Computed values

At the HSE06-D3(BJ)//r2SCAN+rVV10 level, the reaction [C5H7O2]* + HfCpCl3 → Cl* + [C5H7O2]Hf(C5H5)Cl2* (HfCpCl3 = trichloro(cyclopentadienyl)hafnium) at a full inhibitor layer of acetylacetone (enol) (bound by Hacac + OH* → C5H7O2* + H2O; 3.3 per nm²), less one molecule per cell, on amorphous HfO₂ surface bearing 6.7 OH groups per nm² (1.19 nm² cell) (remark: not checked against measurements; in the adsorbed product the ligand only bridges to the surface; one patch of a glass that a learned potential made) shows a reaction energy (from the separated reactants to the adsorbed products) of -0.59 eV.